Simulation summary

Compound; Space group; Case; Theory; Remark; Result
CuHfWS4; No. 44; -; DFT (r2SCAN); -; "density 7.11 g/cm³; energy above competing phases 125 meV/atom; cohesive energy 5.33 eV/atom; states at Fermi level 0.07 per eV per atom"
TcSi; No. 198; -; DFT (r2SCAN); -; volume 13.3 Å³ per atom
K8Pb2O7(O2); No. 1; (101) surface; DFT (r2SCAN); -; surface energy 0.35 J/m²
CaFe2As2; No. 139; -; DFT (r2SCAN); -; bulk modulus 62 GPa
CaGe2Bi2; No. 11; -; DFT (r2SCAN); -; magnetic moment 0.00 μB per atom
LiV6OF23; No. 8; transition: Curie; HSE06 fit to orders; -; Curie-Weiss temperature by the fit to orders in HSE06 -149 K
Cu4GeO6; No. 21; -; r2SCAN+U; -; lead of the best altermagnetic order over the best other -8.4 meV per magnetic atom
Pd3Si; No. 82; -; DFT (r2SCAN); -; volume 14.3 Å³ per atom
ZrBe2C2; No. 164; -; DFT (r2SCAN); -; "density 4.70 g/cm³; energy above competing phases 70 meV/atom; cohesive energy 6.21 eV/atom; states at Fermi level 0.06 per eV per atom"
Bi2MnHfS6; Pbcn; -; r2SCAN+rVV10; -; formation energy -0.95 eV per atom
RbTiCdAs2; No. 66; -; DFT (r2SCAN); -; formation energy -0.69 eV per atom
Cu6RuO8; No. 2; -; DFT (r2SCAN); -; formation energy -0.79 eV per atom
MgBe2AlP3; No. 173; -; DFT (r2SCAN); -; "density 2.38 g/cm³; cohesive energy 3.82 eV/atom"
KMnAs; No. 129; -; r2SCAN+rVV10; -; calculated band gap 1.33 eV
A15 W3Si; Pm-3n; -; DFT (r2SCAN); -; magnetic moment 0.00 μB per atom
BaCrAs(001) surface; No. 129; -; r2SCAN+rVV10; -; surface energy 0.34 J/m²
Zr3TaTc4C4(001) surface; No. 28; -; DFT (r2SCAN); -; surface energy 1.79 J/m²
AlWO4; P21/m; -; r2SCAN+U; -; formation energy -2.52 eV per atom
Zn2Co3AlS8; P-43m; (110) surface, no spin; DFT (r2SCAN); may be polar; surface energy 1.00 J/m²
rhombohedral Sb2Te3; -; -; HSE06 with spin-orbit coupling; -; "band gap by HSE06 with spin-orbit coupling 0.02 eV; inversion energy by HSE06 (negative if inverted) -0.02 eV"
FeIn2O4(OH); P3m1; -; r2SCAN+rVV10; -; bulk modulus 155 GPa
InRuO3; R32; -; DFT (r2SCAN); -; formation energy -1.27 eV per atom
CrRu4Ga3; No. 139; -; DFT (PBEsol); -; volume 13.1 Å³ per atom
Mg2MnRuN4; No. 8; -; DFT (r2SCAN); -; volume 9.4 Å³ per atom